According to r2SCAN with HSE06 band edges, Ge-site Al in Mg2GeO4 (Pnma, orthorhombic) (remark: further charges may be stable) has a number of unpaired electrons in the 0 charge state of 1 and a number of unpaired electrons in the -1 charge state of 0.00. At the r2SCAN with HSE06 band edges level, Zn-site Mn in stannite InZn2CuS4 (I-42m, tetragonal) shows a number of unpaired electrons in the 0 charge state of 5. At the r2SCAN with HSE06 band edges level, Mg on the Al site in Al2MgSiN4 (I-42m, tetragonal) (remark: further charges may be stable) shows a number of unpaired electrons in the 0 charge state of 1 and a number of unpaired electrons in the -1 charge state of 0.00. At the r2SCAN with HSE06 band edges level, an O vacancy defect in La3SbO3 (C2/m, monoclinic) (4i Wyckoff site with reduced coordinates (0.31, 0, 0.59)) shows a number of unpaired electrons in the +1 charge state of 1, a number of unpaired electrons in the 0 charge state of 2, a number of unpaired electrons in the -1 charge state of 3 and a number of unpaired electrons in the -2 charge state of 0.00. At the r2SCAN with HSE06 band edges level, O-site N in tetragonal GeO2 shows a number of unpaired electrons in the +1 charge state of 0.00, a number of unpaired electrons in the 0 charge state of 1 and a number of unpaired electrons in the -1 charge state of 0.00. At the r2SCAN with HSE06 band edges level, K on Ba's site in Ba3Y2O6 (I4/mmm) (site 4e at 0 0 0.18) shows a number of unpaired electrons in the +1 charge state of 0.00, a number of unpaired electrons in the 0 charge state of 1 and a number of unpaired electrons in the -1 charge state of 0.00. According to r2SCAN with HSE06 band edges, H at an interstitial site in shandite-type SnInCo3S2 has a number of unpaired electrons in the +1 charge state of 0.00 and a number of unpaired electrons in the 0 charge state of 1. According to r2SCAN with HSE06 band edges, Ag-site Sr in InMg2AgS4 (I-42m, tetragonal) (remark: further charges may be stable) has a number of unpaired electrons in the +1 charge state of 0.00 and a number of unpaired electrons in the 0 charge state of 1. At the r2SCAN+rVV10 with HSE06 band edges level, an Al vacancy defect in Al2Te5 (C2/m, monoclinic) (remark: further charges may be stable) shows a number of unpaired electrons in the +1 charge state of 0.00, a number of unpaired electrons in the -2 charge state of 1 and a number of unpaired electrons in the -3 charge state of 0.00. According to r2SCAN with HSE06 band edges, O-site F in RhYLa2O6 (P21/c, monoclinic) (Wyckoff position 4e at (0.15, 0.04, 0.26)) has a number of unpaired electrons in the +1 charge state of 0.00, a number of unpaired electrons in the 0 charge state of 1 and a number of unpaired electrons in the -1 charge state of 0.00. According to r2SCAN with HSE06 band edges, an O vacancy defect in CuLaOS (P4/nmm, tetragonal) (remark: further charges may be stable) has a number of unpaired electrons in the +2 charge state of 0.00, a number of unpaired electrons in the +1 charge state of 1 and a number of unpaired electrons in the 0 charge state of 0.00. At the r2SCAN with HSE06 band edges level, Mn on Mg's site in MgBeSe2 (I-42d) (remark: Its formation energy is below zero at every Fermi level, so either the crystal takes up this defect in bulk, or a competing phase that would limit it isn't listed) shows a number of unpaired electrons in the +1 charge state of 4 and a number of unpaired electrons in the 0 charge state of 5.